tetragonal Cs1 F4 Ni1 (space group I41/a)
functional: r²SCAN+U
density: 3.62 g/cm³
energy above competing phases: 152 meV/atom